Simulation summary

Mo2RhV3 (101) in P4/mmm, #123, 8.6 Å thick film | HISS (remark: doubtful: it includes the strain energy of another functional's geometry) | surface energy σ 3.06 J/m^2
S5Se5Ta2W3 in Cm, #8, neutral antisite S on the Se sublattice (site 1 of 5), simulation box of 30 atoms | r²SCAN+D3(BJ) | average outward displacement of the defect's nearest neighbors -0.010 Å | largest host-atom relaxation distance 0.048 Å
UOs2 in P63/mmc, (10-10) surface, 9.3 Å film | HSE06 | workfunction 4.01 eV
CoNiW2 (010) in C2/m, #12, 5.5 Å thick film | GGA-PBEsol | N(E) within ~0.2 eV of EF 1.153 states/eV per atom | degree of spin polarisation around EF -7.33 % | maximum atom-resolved spin moment 0.757 Bohr magnetons
InIr4Sb3Sr2 in C222, #21, Sn-on-Sb substitution (4-fold site), 1 out of 9 | PET-MAD-S 1.6 (machine-learned potential) | substitution energy E_sub 0.12 eV
BiS3Sb2ScTe3 in Pm, #6 | LDA (remark: doubtful: it includes the strain energy of another functional's geometry) | alloy formation enthalpy from the Pm parent compounds Bi2Sb2S3Te3 and Sc2Sb2S3Te3 -5.209 meV atom⁻¹
Pt16Sn2W9 in Immm, #71, short dopant–dopant distance | HSE06 | N(E) within ~0.4 eV of EF 0.417 states/eV per atom
Co2HfSi2 in I4/mmm, #139, Ga-on-Co substitution, 1 out of 10 | HSE06 | N(E) within ~0.4 eV of EF 0.321 states/eV per atom
CsCuSe4 in P212121, neutral Cu vacancy, 48-atom cell, from the pure elements | GGA-PBEsol | formation energy E_f 1.10 eV
Cd4MgO8Zn3 in P3m1, #156, neutral Cd interstitial, 48-atom supercell, referenced to the pure elements | BEEF-vdW (remark: doubtful: it includes the strain energy of another functional's geometry) | formation energy E_f 2.90 eV
NiRuSi2Sr (100) in I-4m2, #119, 6.0 Å thick film | HSE06 | N(E) within ~0.2 eV of EF 0.313 states/eV per atom
Hf3Sb in I-4, #82 | r²SCAN | ΔEf -0.44 eV per atom